First-principles data

* gas-phase reaction TiCl3(NEtMe) → TiCl3 + NEtMe: PBE0-D3(BJ) Ti-N distance to the leaving ligand in the reactant 1.823 Å, total Wiberg-Mayer bond order to the leaving ligand 1.21, relaxed force constant of the bond that breaks 395 N/m, Bader charge on the leaving ligand in the reactant -0.30 e, electronic dissociation energy to unrelaxed fragments 337 kJ/mol
* gas-phase reaction Ti(NMe2)3(OtBu) → Ti(NMe2)2(OtBu) + NMe2: PBE0-D3(BJ) Ti-N distance to the leaving ligand in the reactant 1.899 Å, total Wiberg-Mayer bond order to the leaving ligand 0.96, relaxed force constant of the bond that breaks 307 N/m, Bader charge on the leaving ligand in the reactant -0.52 e, electronic dissociation energy to unrelaxed fragments 352 kJ/mol
* gas-phase reaction TiF4(NH3) → TiF4 + NH3: PBE0-D3(BJ) Ti-N distance to the leaving ligand in the reactant 2.300 Å, total Wiberg-Mayer bond order to the leaving ligand 0.30, relaxed force constant of the bond that breaks 76 N/m, Bader charge on the leaving ligand in the reactant 0.10 e, electronic dissociation energy to unrelaxed fragments 113 kJ/mol
* the gas-phase reaction TiCp2(NMe2)2 → TiCp2(NMe2) + NMe2: PBE0-D3(BJ) Ti-N distance to the leaving ligand in the reactant 1.970 Å, total Wiberg-Mayer bond order to the leaving ligand 0.92, relaxed force constant of the bond that breaks 200 N/m, Bader charge on the leaving ligand in the reactant -0.51 e, electronic dissociation energy to unrelaxed fragments 245 kJ/mol